First-principles data

According to LAK on r2SCAN geometries, an O atom (bonded to 4 In at 2.06 to 2.57 Å) in a-InGaZnO₄ (low density, 4.75 g/cc) (no defects, quench #3) (remark: such values missed their lab check; a learned potential made the glass) has a ¹⁷O C_Q of 4.14 MHz.